compound & case & theory & remark & G(product complex) − G(separated reactants) at 25 °C [kJ/mol] \\
\hline
breaking of the Si–N bond by two molecules of aqueous HF in a Si(NH$_2$)$_2$(OH)-NH$_2$ cluster representing silicon nitride & 3 additional explicit water molecules, 1 M preassociated etchant, associative pathway & ωB97M-V/SMD//B3LYP-D4 & this method missed its lab check & -122.0 \\
OH⁻ attack on a SiF$_3$-N(CH$_3$)SiH$_3$ cluster representing SiCN with Si–N bond rupture in aqueous medium & 3 additional explicit water molecules, 1 M etchant, associative mechanism & ωB97M-V/SMD//B3LYP-D4 & this method missed its lab check & -99.3 \\
H$_2$O$_2$-induced oxidation in water of the Ga–P linkage in a Ga(OH)$_2$(H$_2$O)–PH$_2$ cluster representing GaP & no additional explicit water molecules, 1 M etchant, stepwise oxidation & r2SCAN-D4/SMD//B3LYP-D4 & this method missed its lab check; includes the metal's uptake of water; the metal may hold too few waters & -352.9 \\
aqueous-phase HCl attack cleaving the Ge–N linkage of the GeF$_3$-NH$_2$ cluster representing an oxidized germanium nitride surface & 3 additional explicit water molecules, 1 M preassociated etchant, associative pathway & DLPNO-CCSD(T)/CBS//B3LYP-D4 plus ωB97M-V/SMD solvation & this method missed its lab check & -75.8 \\
HF$_2$⁻-mediated Zr–O bond breaking with NH$_4$⁺ participation in the ZrO$_2$ model compound Zr(OH)$_3$-OZr(OH)$_3$ in water & route starting with metal binding of the new group, in 1 M pre-associated etchant with 3 extra explicit solvent waters & LC-ωPBE-D3(BJ)/SMD//B3LYP-D4 & this method missed its lab check; includes the metal's uptake of water; the metal may hold too few waters; forms with a further bridge, which can be much lower, were left out & -130.6 \\
HF$_2$⁻ attack on a Si(OSiH$_3$)(OH)$_2$-OSiH$_3$ cluster representing SiO$_2$ with Si–O bond rupture in aqueous medium & 4 additional explicit water molecules, 1 M etchant, associative mechanism & ωB97M-V/C-PCM//B3LYP-D4 & this method missed its lab check & 15.8 \\
aqueous cleavage of the Si-N bond of SiCl(OH)2-NHSiH3 (a cluster model of nitride with leftover Cl) by H2PO4⁻ & 3 additional explicit water molecules, 1 M etchant, associative mechanism & PBE0-D3(BJ)/SMD//B3LYP-D4 & this method missed its lab check & -27.7 \\
the aqueous cleavage of the Si-N bond of Si(NHSiH3)(NH2)2-NHSiH3 (a cluster model of silicon nitride) by water (helped by NH3) & 3 further explicit waters, etchant at 1 mol/L, associative path & LC-ωPBE-D3(BJ)/SMD//B3LYP-D4 & this method missed its lab check & -26.5 \\
water-induced Si–O bond scission in aqueous Si(OH)$_2$F-OSiH$_3$ (a molecular model of SiO$_2$) & 2 additional explicit water molecules, pure water, associative mechanism & PBE0-D3(BJ)/SMD//B3LYP-D4 & this method missed its lab check & 18.5 \\
aqueous-phase reaction of OH⁻ with SiH$_2$(SiH$_3$)-SiH$_3$ (Si cluster model) that breaks the Si-Si bond & 2 additional explicit water molecules, 1 M etchant, associative mechanism & PBE0-D3(BJ)/SMD//B3LYP-D4 & this method missed its lab check & -56.4 \\
aqueous cleavage of the Al-O bond of Al(OH)2(H2O)-OSi(OH)3 (a cluster model of a silicate of Al) by oxalic acid & 3 additional explicit water molecules, 1 M etchant, pathway in which the metal first binds the incoming group & ωB97M-V/C-PCM//B3LYP-D4 & this method missed its lab check; includes the metal's uptake of water; the metal may hold too few waters; forms with a further bridge, which can be much lower, were left out & -62.5 \\
the aqueous cleavage of the Al-As bond of AlCl2(H2O)-AsH2 (a cluster model of AlAs) by H3PO4 & 3 further explicit waters, etchant at 1 mol/L, a path on which the metal first binds the new group & ωB97M-V/C-PCM//B3LYP-D4 & this method missed its lab check; includes the metal's uptake of water; the metal may hold too few waters & -122.6 \\
OH⁻ attack on a Ge(SiH$_3$)(OH)$_2$-SiH$_3$ cluster representing SiGe with Ge–Si bond rupture in aqueous medium & 1 extra explicit H2O, 1 M etchant, associative mechanism & DLPNO-CCSD(T)/CBS//B3LYP-D4 plus ωB97M-V/SMD solvation & this method missed its lab check; with so few waters the separated reactants lie too high, so the etchant seems too reactive & -36.8 \\
the aqueous cleavage of the Si-H bond of Si(SiH3)(OH)2-H (a cluster model of silicon) by NH2O⁻ & 3 further explicit waters, etchant at 1 mol/L, associative path & ωB97M-V/SMD//B3LYP-D4 & this method missed its lab check & -100.5 \\
aqueous oxidation of the Si-P bond of Si(OH)3-PH2 (a cluster model of phosphorus-doped silicon) by HO2⁻ & 3 more waters included explicitly, 1 mol dm⁻³ etchant, oxidation proceeds stepwise & LC-ωPBE-D3(BJ)/SMD//B3LYP-D4 & this method missed its lab check & -417.6 \\
H$_2$O$_2$-induced Si–Ge bond oxidation with F⁻ participation in aqueous medium for a cluster mimicking SiGe (SiH$_2$(OH)-GeH$_3$) & extra explicit H2O: 3, etchant: 1 M and preassociated, oxidation: multistep & ωB97M-V/SMD//B3LYP-D4 & this method missed its lab check & -447.4 \\
rupture of the Si–N linkage upon H$_2$PO$_4$⁻ attack on Si(OH)$_2$F–NHSiH$_3$ (a molecular model of silicon nitride) in aqueous media & 3 additional explicit water molecules, 1 M etchant, associative mechanism & PBE0-D3(BJ)/SMD//B3LYP-D4 & this method missed its lab check & -32.3 \\
aqueous etch step in which HF$_2$⁻ breaks the Si-N bond of SiF$_2$-NH in silicon nitride modeled as the ring cluster SiF$_2$NH(SiH$_2$NH) & 3 additional explicit water molecules, 1 M etchant, associative mechanism & r2SCAN-D4/SMD//B3LYP-D4 & this method missed its lab check & -159.4 \\
the aqueous cleavage of the Si-N bond of Si(NH2)(OH)2-NH2 (a cluster model of silicon nitride) by H2PO4⁻ & 3 further explicit waters, etchant at 1 mol/L, associative path & LC-ωPBE-D3(BJ)/SMD//B3LYP-D4 & this method missed its lab check & -75.7 \\
the aqueous cleavage of the Ge-Ge bond of Ge(GeH3)(OH)2-GeH3 (a cluster model of germanium) by F⁻ & no further explicit waters, etchant at 1 mol/L, associative path & PBE0-D3(BJ)/SMD//B3LYP-D4 & this method missed its lab check; with so few waters the separated reactants lie too high, so the etchant seems too reactive & -1.0 \\
OH⁻-induced In–O cleavage of the anionic indium silicate cluster model [In(OH)$_3$-OSi(OH)$_3$]⁻ in water & 3 additional explicit water molecules, 1 M etchant, hydrolysis & LC-ωPBE-D3(BJ)/SMD//B3LYP-D4 & this method missed its lab check; continuum solvation is poor at so high a charge; includes the metal's uptake of water; the metal may hold too few waters; forms with a further bridge, which can be much lower, were left out & 14.2 \\
aqueous-phase reaction of OH⁻ with Si(SiH$_3$)$_2$(OH)-SiH$_3$ (Si cluster model) that breaks the Si-Si bond & 6 additional explicit water molecules, 1 M etchant, associative mechanism & ωB97M-V/SMD//B3LYP-D4 & this method missed its lab check & -96.7 \\
NH$_2$O⁻-induced Ge–Ge cleavage of Ge(OH)$_3$-GeH$_3$ in water (cluster model for Ge) & 3 additional explicit water molecules, 1 M etchant, associative mechanism & ωB97M-V/SMD//B3LYP-D4 & this method missed its lab check & -23.7 \\
F⁻-induced Si-Ge bond rupture with NH$_4$⁺ present in the Si(GeH$_3$)$_3$-GeH$_3$ cluster model of SiGe in aqueous media & 3 additional explicit water molecules, 1 M preassociated etchant, associative pathway & LC-ωPBE-D3(BJ)/SMD//B3LYP-D4 & this method missed its lab check & 23.4 \\